Crystal, Case, Theory, Remark, Result
α-cristobalite SiO2(101) with 4.9 single silanols per nm², "band of the O-H stretch of hydrogen-bonded OH bonded to Si (the lower in wavenumber of 2 such; one mode per cell) at the reacting site after the step Sn-O-H* + HfCl4 → Sn-O-HfCl3* + HCl (earlier: SnCl4 binds at O-H and loses Cl as HCl, then H2O replaces the grafted group's Cl with OH, releasing HCl (three times)), 1.6 nm² cell", DFT (PBEsol), "not checked against measurements; the product may have lower forms; rough, from few k-points", per-cell infrared absorption intensity summed over x and y in the surface plane 1200 km/mol
otherwise H-terminated Si(110), "band of the antisymmetric deformation of CH3 bonded to Si (mixed with the antisymmetric deformation of CH3 bonded to Ga; 2 modes per cell) at the reacting site after the step Ga(CH3)3(g) → Ga(CH3)2* + CH3* (at two bonded surface atoms (bare Si and bare Si)), 1.3 nm² cell", DFT (PBEsol), "not checked against measurements; the product may have lower forms; rough, from few k-points", per-cell infrared absorption intensity summed over x and y in the surface plane 20 km/mol
bare a-InGaZnO4, "band of the symmetric C-H stretch of CH3 bonded to Al (the higher in wavenumber of 2 such; one mode per cell) at the reacting site before the step AlMe2* → AlMe* + Me* (earlier: AlMe3 monomer dissociates at its bond to Me), 1.2 nm² cell", DFT (PBEsol), "not checked against measurements; one small patch, and a learned potential made the glass; rough, from few k-points", per-cell infrared absorption intensity summed over x and y in the surface plane 16 km/mol
β-Si3N4(0001) with 6.0 NH2/nm² and 6.0 NH/nm², "band of the antisymmetric N-H stretch of NH2 bonded to Hf (the lower in wavenumber of 2 such; one mode per cell) at the reacting site after the step N-H* + N-Hf(NH2)3* → (N)2Hf(NH2)2* + NH3 (earlier: HfCl4 binds at N-H and loses Cl as HCl, then NH3 replaces the grafted group's Cl with NH2, releasing HCl (three times)), 1.5 nm² cell", rev-vdW-DF2, not checked against measurements; the product may have lower forms, IR intensity per cell from the dynamic dipole normal to the surface 0.0 km/mol
bare Ru(0001), "band of the symmetric C-H stretch of CH3 bonded to N (3 modes per cell) at the reacting site after the step Ta(NMe2)5 → Ta(NMe2)4* + NMe2*, 1.0 nm² cell", r²SCAN+rVV10, not checked against measurements; the product may have lower forms, IR intensity per cell from the dynamic dipole normal to the surface 170 km/mol
"α-Al2O3(0001) (hydroxylated, bridging OH: 15.3 nm⁻²)", "band of the Ru-C stretch of CH bonded to two C and Ru (mixed with the skeletal bend at CH bonded to two C and Ru; the lower in wavenumber of 2 such; one mode per cell) at the reacting site after the step Ru(chd)(CO)3 → Ru(chd)(CO)2* + CO (chd = 1,3-cyclohexadiene), 1.4 nm² cell", rev-vdW-DF2, not checked against measurements; the product may have lower forms, IR intensity per cell from the dynamic dipole normal to the surface 0.2 km/mol
Mo(110) with no preadsorbed species, "band of the umbrella of CH3 bonded to Al (one mode per cell) at the reacting site after the step AlMe2(OiPr) → AlMe(OiPr)* + Me*, 1.1 nm² cell", r²SCAN+rVV10, not checked against measurements; the product may have lower forms, IR intensity per cell from the dynamic dipole normal to the surface 6.8 km/mol
pristine m-HfO2(-111) surface, "band of the Si-O stretch of O bonded to two Hf and Si (mixed with the symmetric N-C stretch of CH3 bonded to N; one mode per cell) at the reacting site after the step SiMe2(NMe2)2 → SiMe2(NMe2)* + NMe2*, 1.3 nm² cell", rev-vdW-DF2, not checked against measurements; the product may have lower forms, IR intensity per cell from the dynamic dipole normal to the surface 26 km/mol
"NH2/H-terminated AlN(10-10) (one NH2 on each surface Al, one H on each surface N)", "band of the rock of NH2 bonded to Al and Hf (mixed with the antisymmetric Al-N stretch of NH bonded to three Al; one mode per cell) at the reacting site after the step N-H* + N-Hf(NH2)3* → (N)2Hf(NH2)2* + NH3 (earlier: HfCl4 binds at N-H and loses Cl as HCl, then NH3 replaces the grafted group's Cl with NH2, releasing HCl (three times)), 0.9 nm² cell", DFT (PBEsol), "not checked against measurements; the product may have lower forms; rough, from few k-points", per-cell infrared absorption intensity summed over x and y in the surface plane 99 km/mol